Calculated properties

Q: What does r²SCAN give for cleavage through a sheet of In on Ru sites in the (0001) plane of Ru (space group P63/mmc) (3.95 In per nm² or 1 per 4 primitive cells of the plane, neutral cell, cut between atomic planes 2.13 Å apart) (remark: this method missed its lab check; r2SCAN probably overstates the clean faces' magnetism)?
A: The relaxed ΔW_sep per In atom (bulk-to-surface E_seg, negative if embrittling) is -2.37 eV and the relative change in relaxed work of separation with respect to the pure crystal is -26.1 %.